HSE gives Mn$_{\mathrm{i}}$ migration in 4H-SiC (path: the lowest for long-range travel within one plane, charge +2) (remark: the supercell may bias an open shell's anisotropy; not checked against measurements) a lowest principal value of the saddle's elastic dipole less the ground state's orientation average (positive if it expands the crystal) of -5.9 eV, a middle principal value of the saddle's elastic dipole less the ground state's orientation average (positive if it expands the crystal) of -0.8 eV and a highest principal value of the saddle's elastic dipole less the ground state's orientation average (positive if it expands the crystal) of 14.7 eV.
GGA-PBEsol gives Ag$_{\mathrm{i}}$ migration in cubic In$_{2}$O$_{3}$ (path: the lowest for long-range travel, charge +1) (remark: not checked against measurements) a lowest principal value of the saddle's elastic dipole less the ground state's orientation average (positive if it expands the crystal) of 0.2 eV, a middle principal value of the saddle's elastic dipole less the ground state's orientation average (positive if it expands the crystal) of 5.5 eV and a highest principal value of the saddle's elastic dipole less the ground state's orientation average (positive if it expands the crystal) of 6.2 eV.
HSE predicts that Fe$_{\mathrm{i}}$ migration in monoclinic HfO$_{2}$ (P2$_{1}$/c, monoclinic) (path: the lowest for long-range travel within one plane, charge 0) (remark: the supercell may bias an open shell's anisotropy; not checked against measurements) has a lowest principal value of the saddle's elastic dipole less the ground state's orientation average (positive if it expands the crystal) of -2.0 eV, a middle principal value of the saddle's elastic dipole less the ground state's orientation average (positive if it expands the crystal) of 17.1 eV and a highest principal value of the saddle's elastic dipole less the ground state's orientation average (positive if it expands the crystal) of 19.8 eV.
GGA-PBEsol predicts that migration of the Zn$_{\mathrm{La}}$–V$_{\mathrm{La}}$ pair in hexagonal La$_{2}$O$_{3}$ (P$\bar{3}$m1, trigonal) (path: the lowest for long-range travel within one plane, charge -4) (remark: the pair may not be bound; a rival form or path lies close; not checked against measurements) has a lowest principal value of the saddle's elastic dipole less the ground state's orientation average (positive if it expands the crystal) of -6.1 eV, a middle principal value of the saddle's elastic dipole less the ground state's orientation average (positive if it expands the crystal) of -0.4 eV and a highest principal value of the saddle's elastic dipole less the ground state's orientation average (positive if it expands the crystal) of 11.4 eV.
HSE predicts that Mg$_{\mathrm{i}}$ migration in wurtzite AlN (path: the lowest for long-range travel within one plane, charge +2) (remark: a rival form or path lies close; not checked against measurements) has a lowest principal value of the saddle's elastic dipole less the ground state's orientation average (positive if it expands the crystal) of -1.1 eV, a middle principal value of the saddle's elastic dipole less the ground state's orientation average (positive if it expands the crystal) of 1.0 eV and a highest principal value of the saddle's elastic dipole less the ground state's orientation average (positive if it expands the crystal) of 5.2 eV.
HSE predicts that In$_{\mathrm{i}}$ migration in c-Si (path: the lowest for long-range travel, charge +1) (remark: a rival form or path lies close; the same calculation in r2SCAN missed its lab check) has a lowest principal value of the saddle's elastic dipole less the ground state's orientation average (positive if it expands the crystal) of -5.8 eV, a middle principal value of the saddle's elastic dipole less the ground state's orientation average (positive if it expands the crystal) of -1.1 eV and a highest principal value of the saddle's elastic dipole less the ground state's orientation average (positive if it expands the crystal) of 10.3 eV.
HSE predicts that Al$_{\mathrm{i}}$ migration in cubic GaAs (path: the lowest for long-range travel, charge +3) (remark: the same calculation in r2SCAN missed its lab check) has a lowest principal value of the saddle's elastic dipole less the ground state's orientation average (positive if it expands the crystal) of -1.0 eV, a middle principal value of the saddle's elastic dipole less the ground state's orientation average (positive if it expands the crystal) of 0.5 eV and a highest principal value of the saddle's elastic dipole less the ground state's orientation average (positive if it expands the crystal) of 0.5 eV.
GGA-PBEsol gives Zn$_{\mathrm{i}}$ migration in CuAu-I ordered In$_{0.5}$Ga$_{0.5}$As (P$\bar{4}$m2, tetragonal) (an ordered alloy, path: the lowest for long-range travel within one plane, charge +2) (remark: a rival form or path lies close; not checked against measurements) a lowest principal value of the saddle's elastic dipole less the ground state's orientation average (positive if it expands the crystal) of -1.9 eV, a middle principal value of the saddle's elastic dipole less the ground state's orientation average (positive if it expands the crystal) of -1.7 eV and a highest principal value of the saddle's elastic dipole less the ground state's orientation average (positive if it expands the crystal) of -1.2 eV.
GGA-PBEsol predicts that migration of the Ni$_{\mathrm{Mg}}$–V$_{\mathrm{Mg}}$ pair in magnesium oxide MgO (Fm$\bar{3}$m, cubic) (path: the lowest for long-range travel, charge -2) (remark: a rival form or path lies close; the supercell may bias an open shell's anisotropy; not checked against measurements) has a lowest principal value of the saddle's elastic dipole less the ground state's orientation average (positive if it expands the crystal) of 1.4 eV, a middle principal value of the saddle's elastic dipole less the ground state's orientation average (positive if it expands the crystal) of 2.0 eV and a highest principal value of the saddle's elastic dipole less the ground state's orientation average (positive if it expands the crystal) of 13.2 eV.
GGA-PBEsol gives migration of the Mg$_{\mathrm{Ga}}$–V$_{\mathrm{Ga}}$ pair in monoclinic Ga$_{2}$O$_{3}$ (path: the lowest for long-range travel along one line, charge -4) (remark: the pair may not be bound; a rival form or path lies close; not checked against measurements) a lowest principal value of the saddle's elastic dipole less the ground state's orientation average (positive if it expands the crystal) of -10.4 eV, a middle principal value of the saddle's elastic dipole less the ground state's orientation average (positive if it expands the crystal) of -0.4 eV and a highest principal value of the saddle's elastic dipole less the ground state's orientation average (positive if it expands the crystal) of 2.0 eV.
HSE predicts that H$_{\mathrm{i}}$ migration in θ-Al$_{2}$O$_{3}$ (path: the lowest for long-range travel along one line, charge +1) (remark: not checked against measurements) has a lowest principal value of the saddle's elastic dipole less the ground state's orientation average (positive if it expands the crystal) of -6.7 eV, a middle principal value of the saddle's elastic dipole less the ground state's orientation average (positive if it expands the crystal) of -0.7 eV and a highest principal value of the saddle's elastic dipole less the ground state's orientation average (positive if it expands the crystal) of 0.8 eV.
r²SCAN predicts that Al diffusion via vacancies in fcc Al (path: a nearest-neighbour hop) (remark: the same calculation in PBEsol missed its lab check) has a lowest principal value of the saddle's elastic dipole less the ground state's orientation average (positive if it expands the crystal) of 0.3 eV, a middle principal value of the saddle's elastic dipole less the ground state's orientation average (positive if it expands the crystal) of 0.5 eV and a highest principal value of the saddle's elastic dipole less the ground state's orientation average (positive if it expands the crystal) of 5.6 eV.
GGA-PBEsol gives migration of the P$_{\mathrm{Si}}$–V$_{\mathrm{Si}}$ pair in fluorite-type CoSi$_{2}$ (path: the lowest for long-range travel) (remark: not checked against measurements) a lowest principal value of the saddle's elastic dipole less the ground state's orientation average (positive if it expands the crystal) of -3.2 eV, a middle principal value of the saddle's elastic dipole less the ground state's orientation average (positive if it expands the crystal) of -1.4 eV and a highest principal value of the saddle's elastic dipole less the ground state's orientation average (positive if it expands the crystal) of 16.2 eV.